Within HISS, H_i near the a-HfO2/a-InGaZn4O7 interface (1.1 Å inside a-InGaZn4O7 from interface 1, coordinated by 1 O (q = +1) or by 1 Hf and 1 Zn (q = -1)) (remark: one site in one model; one charge is only metastable; the glass itself may hold the carrier; the same calculation in HSE06 missed its lab check) is found to have a +1/-1 CTL referenced to the VBM of amorphous InGaZn4O7 of 3.85 eV.
an O vacancy with added H near the interface of amorphous Al2O3 on amorphous InGaZn4O7 (2.2 Å into the amorphous InGaZn4O7 from interface 1) was studied in TASK (remark: one site in one model; the glass itself may hold the carrier; the passivant doesn't stay bonded at the defect; includes a wider rearrangement of the stack; its depth differs with its charge; the same calculation in HSE06 missed its lab check), where its +3/+1 CTL referenced to the VBM of amorphous InGaZn4O7 equals 0.77 eV.